Crystal  Symmetry  Case  Functional  Work function φ [eV]
In3SbTe2  Immm  (010) surface  r2SCAN+rVV10  4.35
(10-10) Ti3AlC2 surface  P63/mmc  -  r2SCAN+rVV10  3.99
(001) ScZr4N5 surface  I4/m  -  r2SCAN meta-GGA  2.01
Nb5Si4  P41212  (110) surface  r2SCAN meta-GGA  4.55
(100) RuNbO4 surface  I41md  -  r2SCAN meta-GGA  5.87
(10-1) Hf2NiAs surface  P21/m  non-spin-polarized  r2SCAN+rVV10  4.31
(171) Nb2Rh5 surface  Cmmm  -  r2SCAN meta-GGA  4.94
(0001) MnCo5Ga4 surface  R-3m  -  r2SCAN meta-GGA  4.69